DFT results

[HSE06] chalcopyrite-ordered Ga2SbAs: calculated minimum direct band gap = 1.07 eV; vs experimental value: GaAs0.5Sb0.5 (alloy, F-43m): band gap 0.81 eV
[PBE] LaAu (Pnma): density = 9.98 g/cm3, formation energy with respect to competing phases = -67 meV/atom, cohesive energy per atom = 4.47 eV atom⁻¹, total density of states (TDOS) at EF = 0.81 per eV per atom
[r2SCAN] Mo2Hg2O7 (P2/c): volume per atom = 15.2 A^3/atom
[r2SCAN] Pb2Pd2Ge (Cmc21): formation enthalpy = -0.29 eV atom⁻¹
[r2SCAN] Cu4YLaH (P-6m2): volume per atom = 17.1 A^3/atom
[r2SCAN+rVV10] MnCl2 (Pmmn): calculated minimum direct band gap = 3.25 eV
[r2SCAN] Sb3O4Cl (P4/mmm): magnetic moment = 0.00 μ_B/atom
[r2SCAN+rVV10] BeCsBN2 (Cm): density = 4.20 g/cm3, cohesive energy per atom = 5.17 eV atom⁻¹